With HSE06, we obtain for substitutional Ag on the Zr site (Ag_Zr) in m-zirconium(IV) oxide (charge -2, spin 1/2, about C1 symmetry, nucleus: Zr with 7 O at 1.99 to 2.28 Å, 3.71 Å from the atom with the most spin) (remark: not checked against measurements) a ⁹¹Zr quadrupole coupling constant CQ of -24.4 MHz and an asymmetry parameter of the electric-field-gradient (EFG) tensor of 0.78.